Calculated properties

SrLaPd2As2 in Imm2
functional: DFT-PBEsol
calculated band gap: 0.00 eV